Calculations on CuCd3AlTe5 (C2221) with r2SCAN+rVV10 yield a G of 17 GPa and a Young's modulus of 46 GPa.
With HSE, we obtain for Au4Ga3RhO8 (P63/mmc) a computed band gap including spin-orbit coupling of 1.04 eV.
With r2SCAN, from the optical spectrum, we obtain for cubic CaSc$_{3}$O$_{3}$N (Pm$\bar{3}$m) a plasma frequency ω$_{p}$ of the free electrons of 5.52 eV.
With r²SCAN, we obtain for monoclinic BeGe$_{4}$O$_{9}$ (P2$_{1}$/m) a computed smallest direct band-gap energy E$_{g}$,dir of 3.12 eV and a computed band gap including spin-orbit coupling of 3.12 eV.